Calculated properties

formula	space group	case	functional	result
BaC2(010) surface	C2/c	9.4 Å film	optB88-vdW	ionization potential 4.2 eV
Nb3O6Zr	R-3	Mo atom occupying a Nb lattice site, 1 in 12	r²SCAN+D3(BJ)-ATM	net spin moment of the cell 1 μB; largest spin moment on one atom 0.633 μB